| Formula | Space group | Case | Theory | Remark | Result |
|---|---|---|---|---|---|
| Ta3NbCo8Ga4 | Pm-3m | spins alternating (001) planes | DFT-PBEsol | - | maximum local spin moment 0.000 Bohr magnetons |
| Sc₂HfIn | P4/mmm, #123 | - | DFT-PBEsol | - | formation enthalpy -0.26 eV/atom |
| Al₂Ga₂BP₅ | R3m, #160 | R3m order with 29% unlike pairs | DFT-HSE06 | - | calculated energy gap 1.67 eV |
| HfZrB | P21/m | P21/m order with 54% unlike pairs | vdW-DF3-opt1 | doubtful: it includes the strain energy of another functional's geometry | configurational energy (P2/m ordering taken as zero) 2.173 meV/atom |